Sr2B2O5 (strontium pyroborate) in No. 14, electrons in the conduction band | HSE06+SOC | S (900 K, doping 1e+18 cm⁻³) -548 μV/K | S (900 K, doping 1e+19 cm⁻³) -351 μV/K | S (900 K, doping 1e+20 cm⁻³) -167 μV/K